DFT (r2SCAN) run on Lu3AsS2 (P-3m1) finished: ρ0λ along c = 17.80 10⁻¹⁶ Ω m²
DFT (r2SCAN) run on TaNbSi2P2 (P4mm) finished: ρ0λ along c = 38.57 10⁻¹⁶ Ω m²